Simulation summary

According to LDA, trigonal GeSe2 (P-3m1) (remark: doubtful: it includes the strain energy of another functional's geometry) has a relative total energy (Fdd2 phase taken as zero) of 42.17 meV/atom. At the PBEsol level, anticotunnite Cs2Se (started as P21/c) shows a relative total energy (Fdd2 phase taken as zero) of -63.49 meV/atom.